* Mo-doped ZnO (P63mc, 2.78% of Zn sites substituted, 1.2×10²¹ cm⁻³), neutral dopants in a periodic supercell, lattice constants fixed at the undoped r2SCAN values, 3m site symmetry, without SOC: LAK on r²SCAN geometries (remark: the same calculation in HSE06 missed its lab check) calculated E_g(charged) − E_g(neutral) for the undoped host with as many extra electrons in jellium -0.022 eV, shift of the absorption edge to higher energy in the dopant-free host with the same number of extra electrons in jellium 1.842 eV, optical effective mass of the undoped host with the same number of electrons added in a jellium background 0.561 m0, unscreened plasma frequency of the undoped host with the same number of electrons in a jellium background 2.41 eV
* rutile MgF2 (P42/mnm), interstitial Al, in the growth that favours it most, with chemical potentials relative to the elements of 0 eV for Al: r²SCAN with HSE06 band edges (remark: a lower state may be missing; not checked against measurements) ΔE_f(q = +1) with the Fermi energy at the VBM -1.42 eV
* bare platinum(111), reaction SiMe2(NMe2)2 → SiMe2(NMe2)* + NMe2* (SiMe2(NMe2)2 = bis(dimethylamino)dimethylsilane), surface cell area 1.07 nm²: rev-vdW-DF2//r²SCAN+rVV10 (remark: r2SCAN+rVV10 missed its lab check on barriers; its electronic state is in doubt) activation energy from the adsorbed state 0.99 eV, TS energy relative to separated reactants -0.59 eV
* (111) face of bare gold, ordered monolayer of the carboxylic acid C9H18O2 (R-COOH → RCOO* + ½ H2, R = octyl), packing density 3.92 molecules/nm², 2 per supercell: optB88-vdW on rev-vdW-DF2 geometries (remark: this kind of calculation missed its lab check; such changes were mostly too negative; noisy by about 0.05 eV; without the herringbone reconstruction) WF shift vs. uncoated substrate -0.84 eV